Q: What does rev-vdW-DF2 give for Zr2HfS2Se4 in #156 (under biaxial strain of +1.5% in the (0001) plane)?
A: The onset of strong absorption (10 per μm) is 1.354 eV, the reflectance at 589 nm is 43.62 %, the refractive index at 589 nm is 3.337, the extinction coefficient at 589 nm is 2.206, the refractive index at 193 nm is 1.660 and the extinction coefficient at 193 nm is 1.821.

Q: What does r2SCAN meta-GGA give for Zr2Pd2InP in I-42d (+0.75% biaxial strain in the (100) plane)?
A: The onset of strong absorption (10 per μm) is 1.335 eV, the reflectance at 589 nm is 50.05 %, the refractive index at 589 nm is 4.787, the extinction coefficient at 589 nm is 2.201, the refractive index at 193 nm is 1.897 and the extinction coefficient at 193 nm is 2.353.

Q: What does r2SCAN meta-GGA give for Ga8N2AsP3Sb2 in #5?
A: The onset of strong absorption (10 per μm) is 2.073 eV, the reflectance at 589 nm is 39.78 %, the refractive index at 589 nm is 4.345, the extinction coefficient at 589 nm is 0.542, the refractive index at 193 nm is 1.687 and the extinction coefficient at 193 nm is 2.628.

Task: estimate the HSE06+D3(BJ) result for HfZrO6 in Pm.
Answer: onset of strong absorption (10 per μm) 7.530 eV, reflectance at 589 nm 10.46 %, refractive index at 589 nm 1.956, extinction coefficient at 589 nm 0.000, refractive index at 193 nm 2.313 and extinction coefficient at 193 nm 0.037

Q: What does mTASK give for KNiO6I in #149 (+2.4% [0001] uniaxial strain)?
A: The onset of strong absorption (10 per μm) is 2.365 eV, the reflectance at 589 nm is 19.83 %, the refractive index at 589 nm is 2.604, the extinction coefficient at 589 nm is 0.069, the refractive index at 193 nm is 1.259 and the extinction coefficient at 193 nm is 0.659.

Q: What does r²SCAN-L give for W2AlInO8 in #8?
A: The onset of strong absorption (10 per μm) is 2.899 eV, the reflectance at 589 nm is 22.64 %, the refractive index at 589 nm is 2.815, the extinction coefficient at 589 nm is 0.040, the refractive index at 193 nm is 1.790 and the extinction coefficient at 193 nm is 0.761.

Q: What does mBEEF give for Sc2O3 in P63mc (at 12 GPa)?
A: The onset of strong absorption (10 per μm) is 3.069 eV, the reflectance at 589 nm is 16.93 %, the refractive index at 589 nm is 2.398, the extinction coefficient at 589 nm is 0.000, the refractive index at 193 nm is 2.820 and the extinction coefficient at 193 nm is 1.149.
When Sc2O3 (phase not stated) at ambient pressure is measured, the refractive index is 1.994 (at 589 nm, only one index listed).

Q: What does DD-r²SCANH give for Na2CdSiSe4 in I-42m?
A: The onset of strong absorption (10 per μm) is 4.000 eV, the reflectance at 589 nm is 13.90 %, the refractive index at 589 nm is 2.189, the extinction coefficient at 589 nm is 0.000, the refractive index at 193 nm is 2.158 and the extinction coefficient at 193 nm is 1.156.